Computed values

BaLa2TiO6 (Pc) by r2SCAN → shear modulus of elasticity 50 GPa, Young's modulus (Y) 133 GPa
Rh2VO6 (P4_2/mnm, tetragonal), double counting: following, bands: r2scan, kelvin: 600 by r2SCAN+DMFT at 600 K, paramagnetic, with an assumed rate for phonons (remark: with mostly assumed scattering) → thermoelectric power calculated within DMFT at 600 K 33 uV/K
BaCdTe2 (Pnma, orthorhombic) by r2SCAN+rVV10 → net magnetization 0.00 μ_B/atom
HfTa2Te2 (I4mm, tetragonal) by r2SCAN+rVV10 → B0 64 GPa
Cs2SnGeTe4 (C2) by r2SCAN+rVV10 → density ρ 5.14 g cm⁻³, formation energy ΔEcp relative to the most competing phases 47 meV atom⁻¹, cohesive energy of the solid 3.03 eV per atom
delafossite AgScO2 (R-3m) by the Bethe-Salpeter equation (on r2SCAN's bands) → BSE binding energy of the lowest singlet exciton 0.332 eV, energy offset ΔE of the lowest optically bright exciton from the lowest singlet state 0.000 meV, splitting between the lowest singlet and the first non-dark singlet 0.000 meV, total oscillator strength of the lowest bright exciton 9.84 per nm³, oscillator strength f of the lowest-energy bright exciton, maximized over light polarization 14.8 per nm³, E(S1) − E(T1) 77.5 meV
SmRhS3 (Pnma, orthorhombic) by HSE06+D3 → ΔEf -1.63 eV per atom
Ca6CBi2O (Fm-3m, cubic), (210)-oriented surface by r2SCAN (remark: may be polar) → surface energy per unit area 0.87 J m-2
ordered Ga0.5Al0.5P (P3m1, trigonal) by r2SCAN → density ρ 3.22 g cm⁻³, formation energy ΔEcp relative to the most competing phases 11 meV atom⁻¹, cohesive energy of the solid 3.93 eV per atom
Ba3Al6Si2O16 (C2, monoclinic) by r2SCAN → atomic volume 15.0 Å³/atom
LiCaLuMg13Se15S (R3m, rhombohedral) by r2SCAN → net magnetization 0.00 μ_B/atom
W3B2 (Immm, orthorhombic) by PBEsol → density ρ 16.48 g cm⁻³, formation energy ΔEcp relative to the most competing phases 105 meV atom⁻¹, density of states at the Fermi level 0.37 per eV per atom